β-elemental tin (I4_1/amd, tetragonal) (-2.4% biaxial strain parallel to (001)) was studied in GFN1-xTB (tight binding), where its total energy per atom referenced to zero strain equals 22.43 meV/atom and its mean biaxial stress (tension positive) equals -7.322 GPa. Within PBE+D3, ZnMgO2 (R3m, rhombohedral) (+1.5% biaxial strain parallel to (0001)) is found to have a total energy per atom referenced to zero strain of 3.847 meV/atom and a mean biaxial stress (tension positive) of 3.534 GPa. AlBN2 (P-4m2) (-1% biaxial strain in the (110) plane) was studied in PET-OMAD-S (machine-learned potential), where its total energy per atom referenced to zero strain equals 2.175 meV/atom and its mean biaxial stress (tension positive) equals -4.461 GPa. cubic perovskite caesium cadmium fluoride (+2% biaxial strain parallel to (001)) was studied in rSCAN, where its total energy per atom referenced to zero strain equals 4.327 meV/atom and its mean biaxial stress (tension positive) equals 2.356 GPa. Within GGA-PBE, Sn2GeSi (P-4m2, tetragonal) (+2.4% biaxial strain parallel to (001)) is found to have a total energy per atom referenced to zero strain of 8.085 meV/atom and a mean biaxial stress (tension positive) of 1.938 GPa. Within PET-OMat-S (machine-learned potential), Al2AsSb (P-4m2, tetragonal) (-2% biaxial strain parallel to (001)) is found to have a total energy per atom referenced to zero strain of 6.128 meV/atom and a mean biaxial stress (tension positive) of -1.875 GPa. Within LDA, zinc blende aluminium arsenide (F-43m, cubic) (-2.25% biaxial strain parallel to (001), zero out-of-plane strain) is found to have a total energy per atom referenced to zero strain of 12.44 meV/atom and a mean biaxial stress (tension positive) of -4.160 GPa. Mg2Si (Fm-3m) (-3% uniaxial strain along [001]) was studied in r²SCAN+rVV10, where its total energy per atom referenced to zero strain equals 7.478 meV/atom and its σ (uniaxial, tension positive) equals -3.811 GPa.